DFT results

PET-OMat-S (machine-learned potential) run on PbSi5C3Ge3 (space group P3m1) finished: energy of formation = 0.2 eV per atom
PBE run on KLaZr2O6 (space group Imm2) finished: energy of formation = -3.2 eV per atom
optB88-vdW run on ZnSnSe2 (space group Imma) finished: energy of formation = -0.3 eV per atom
LDA run on ordered LiTa0.5Nb0.5O3 (space group R-3) (remark: doubtful: it includes the strain energy of another functional's geometry) finished: energy of formation = -2.9 eV per atom
PET-OMat-S (machine-learned potential) run on cubic rubidium germanium bromide (space group Pm-3m) finished: energy of formation = -1.2 eV per atom
PBEsol run on HgBe5Te6 (space group Cm) finished: energy of formation = -0.3 eV per atom
PBEsol run on MgCdZnSe3 (space group P3m1) (remark: doubtful: it includes the strain energy of another functional's geometry) finished: energy of formation = -0.8 eV per atom
PBE run on Cu2NiSnS4 (space group Fmm2) (remark: doubtful: it includes the strain energy of another functional's geometry) finished: energy of formation = -0.3 eV per atom
LDA run on SrAsNO2 (space group P4/mmm) finished: energy of formation = -1.6 eV per atom
r2SCAN+rVV10 run on ordered Si1.5Ge0.5C (space group P3m1) (remark: doubtful: it includes the strain energy of another functional's geometry) finished: energy of formation = 0.1 eV per atom
r2SCAN run on LaPtAl3 (space group I4mm) finished: energy of formation = -0.9 eV per atom
PBEsol run on Ba3BPO7 (space group P63mc) (remark: doubtful: it includes the strain energy of another functional's geometry) finished: energy of formation = -2.9 eV per atom
PBE+D3(BJ) run on TiVI6 (space group P-31m) finished: energy of formation = -1.0 eV per atom
MACE-MPA-0 (machine-learned potential) run on zirconium germanate (space group R-3m) (remark: doubtful: it relaxed to a cell whose proportions differ from the given one's by over 8%) finished: energy of formation = -2.3 eV per atom
MACE-MPA-0 (machine-learned potential) run on GdHgPb (space group P63/mmc) finished: energy of formation = -0.3 eV per atom
PBE+U run on PtFeF4 (space group I4/mcm) finished: energy of formation = -1.8 eV per atom
r2SCAN+SOC run on Zr3TaC4 (space group R-3m) (remark: doubtful: it includes the strain energy of another functional's geometry) finished: energy of formation = -1.0 eV per atom
r2SCAN run on GaAlBN3 (space group P3m1) finished: energy of formation = -0.9 eV per atom
MACE-MPA-0 (machine-learned potential) run on PbGeO4 (space group Cmmm) finished: energy of formation = -1.3 eV per atom
PBEsol run on HfTaNb5N7 (space group Cm) finished: energy of formation = -1.3 eV per atom
optB86b-vdW run on NbTi3O8 (space group P2/m) (remark: doubtful: it includes the strain energy of another functional's geometry) finished: energy of formation = -3.1 eV per atom
PBE run on magnesium tin nitride (space group R3m) finished: energy of formation = -0.2 eV per atom
PET-OMat-S (machine-learned potential) run on CGeSi14 (space group P-4m2) finished: energy of formation = 0.1 eV per atom
PET-OMAD-S (machine-learned potential) run on ZrWGeSi3 (space group Amm2) finished: energy of formation = -0.4 eV per atom
PBEsol run on HfSi3C4 (space group P3m1) finished: energy of formation = -0.1 eV per atom
LDA run on orthorhombic CsAgCl2 (remark: doubtful: it includes the strain energy of another functional's geometry) finished: energy of formation = -1.4 eV per atom
SevenNet-0 (machine-learned potential) run on In3BN4 (space group P3m1) finished: energy of formation = 0.2 eV per atom
LDA run on Sb4SeS (space group P-3m1) (remark: doubtful: it includes the strain energy of another functional's geometry) finished: energy of formation = -0.1 eV per atom
PBE run on LiBeBi (space group P4/nmm) finished: energy of formation = 0.0 eV per atom
PBE run on ordered GeS0.5Se0.25Te0.25 (space group Pm) (remark: doubtful: it includes the strain energy of another functional's geometry) finished: energy of formation = -0.2 eV per atom
PBEsol run on MoFeB2 (space group I41md) (remark: doubtful: it includes the strain energy of another functional's geometry) finished: energy of formation = -0.5 eV per atom
PBEsol run on tetragonal WO3 (space group P4/ncc) finished: energy of formation = -2.2 eV per atom [expt.: WO3 (P21/c): formation enthalpy = -841 kJ/mol, or -2.179 eV/atom (298 K)]